DFT results

Crystal; Space group; Case; Theory; Remark; Result
tetragonal CaGeCl4; P4/nmm, no. 129; -; optB88-vdW; -; harmonic average of the effective mass of holes over crystal directions 1.276 m₀
PbSnSSe; -; sheet, under an in-plane biaxial strain of +1.5%; GLLB-SC; -; harmonic average of the effective mass of holes over crystal directions 0.247 m₀
monoclinic HfSn2Mg2O8; C2/m, no. 12; -; DFT (PBE); doubtful; harmonic average of the effective mass of holes over crystal directions 2.148 m₀
orthorhombic Ti3HfO8; Immm, no. 71; -; DFT (PBE); -; harmonic average of the effective mass of holes over crystal directions 2.528 m₀
beta-Zn2V2O7; C2/m; +1% biaxial strain in the (010) plane; AM05+U; doubtful; harmonic average of the effective mass of holes over crystal directions 1.516 m₀
monoclinic GaAl2P2As; Cm, no. 8; -; DFT (PBE); -; harmonic average of the effective mass of holes over crystal directions 0.338 m₀
monoclinic Sb4S2TeSeI4; Pm, no. 6; shear strain of +3.6% between the [010] and [100] directions; PBE+D4; -; "harmonic average of the effective mass of holes over crystal directions 1.962 m₀; strain-induced change in total energy 0.785 meV per atom; shearing stress (τ) 0.224 GPa"
monoclinic HfSiO4; C2, no. 5; -; DFT (PBE); doubtful; harmonic average of the effective mass of holes over crystal directions 2.139 m₀
SnGe4SeTe4; Cm; -2% biaxial strain in the (100) plane; rVV10; -; "harmonic average of the effective mass of holes over crystal directions 0.210 m₀; strain-induced change in total energy 3.819 meV per atom; average in-plane normal stress (+ tensile, − compressive) -1.063 GPa"
Rb2KInF6; Fm-3m; -; DFT (r2SCAN); -; harmonic average of the effective mass of holes over crystal directions 2.230 m₀
rhombohedral AgScSe2; R3m, no. 160; -; DFT (LDA); -; harmonic average of the effective mass of holes over crystal directions 0.288 m₀
trigonal Zn3BeS4; P3m1, no. 156; -; DFT (PBEsol); -; "harmonic average of the effective mass of holes over crystal directions 0.486 m₀; G_VRH 37.64 GPa; E_VRH 97.91 GPa; C11 130.8 GPa; C12 58.87 GPa"
Bi2Te2S; -; sheet, +4% biaxial strain in its plane; DFT (PBEsol); -; harmonic average of the effective mass of holes over crystal directions 0.805 m₀
cubic HfSr2GeO6; Fm-3m, no. 225; -; revPBE; doubtful; harmonic average of the effective mass of holes over crystal directions 1.205 m₀
ilmenite-type MgGeO3; R-3, no. 148; external pressure of 2.5 GPa; rSCAN; -; harmonic average of the effective mass of holes over crystal directions 1.988 m₀
rock-salt RbBr; Fm-3m; -; PBE+D3(BJ); -; harmonic average of the effective mass of holes over crystal directions 1.387 m₀
LuF3; P-3m1; +2.4% biaxial strain in the (0001) plane; DFT (PBE); -; "harmonic average of the effective mass of holes over crystal directions 2.485 m₀; strain-induced change in total energy 8.799 meV per atom; average in-plane normal stress (+ tensile, − compressive) 4.690 GPa"
orthorhombic LiNaC2; Imm2, no. 44; -; DFT (PBE); -; harmonic average of the effective mass of holes over crystal directions 2.035 m₀
GaS; R-3m; -1.2% biaxial strain in the (0001) plane; DFT (LDA); -; "harmonic average of the effective mass of holes over crystal directions 0.381 m₀; strain-induced change in total energy 2.754 meV per atom; average in-plane normal stress (+ tensile, − compressive) -1.822 GPa"
hexagonal InGaLu2O6; P-6m2, no. 187; -; DFT (LDA); -; harmonic average of the effective mass of holes over crystal directions 1.198 m₀
cubic GeSiO4; F-43m, no. 216; keeping the SnSiO4 lattice; DFT (PBE); doubtful; harmonic average of the effective mass of holes over crystal directions 1.882 m₀
orthorhombic SnHfSrBaO6; Pmmm, no. 47; uniaxially strained by +1.6% along [010]; DFT (LDA); doubtful; harmonic average of the effective mass of holes over crystal directions 1.138 m₀
GaAl4BN6; P3m1; -; DFT (PBE); -; harmonic average of the effective mass of holes over crystal directions 0.824 m₀
GaSe; -; sheet; DFT (PBEsol); -; harmonic average of the effective mass of holes over crystal directions 3.001 m₀
rhombohedral LuKF4; R-3m, no. 166; -; DFT (PBEsol); doubtful; harmonic average of the effective mass of holes over crystal directions 3.594 m₀
hexagonal ZnHgS2; P6_3mc, no. 186; -; PBE+D3(BJ); -; "harmonic average of the effective mass of holes over crystal directions 0.176 m₀; G_VRH 20.33 GPa; E_VRH 55.12 GPa; C11 86.05 GPa; C12 49.28 GPa"
rhombohedral GaAlLa2O6; R-3, no. 148; external pressure of 10 GPa; DFT (PBEsol); doubtful; harmonic average of the effective mass of holes over crystal directions 1.230 m₀
YGaN2; R-3m; -; DFT (PBE); -; harmonic average of the effective mass of holes over crystal directions 0.674 m₀
monoclinic RbGeBrI2; Cm, no. 8; -; PBE+D3(BJ); -; harmonic average of the effective mass of holes over crystal directions 0.126 m₀
NiWO4; P2/c; -0.75% uniaxial strain along [001]; PBEsol+U; doubtful; harmonic average of the effective mass of holes over crystal directions 1.626 m₀
orthorhombic Ga2Sc2YN5; Imm2, no. 44; uniaxially strained by -1.6% along [001]; r²SCAN+D3(BJ); -; "harmonic average of the effective mass of holes over crystal directions 0.445 m₀; strain-induced change in total energy 3.227 meV per atom; uniaxial normal stress (compression negative) -5.854 GPa"
orthorhombic Zn2Cd2MgTe5; Imm2, no. 44; (001) plane strained biaxially by -2%; DFT (LDA); -; harmonic average of the effective mass of holes over crystal directions 0.202 m₀